Simulation summary

YAG (Y3Al5O12) (Ia-3d), C on O's site / HSE06 hybrid DFT (remark: this charge state isn't settled) / nearest-neighbour C–Al distance, charge state -2 1.83 Å / off-center distance of the C dopant, charge state -2 0.10 Å
In3AlAs4 (P-43m), carbon atom occupying an arsenic lattice site (CAs), atomically ordered alloy / DD-RSH-CAM / nearest-neighbour C–Al distance, charge state -1 1.99 Å / off-center distance of the C dopant, charge state -1 0.05 Å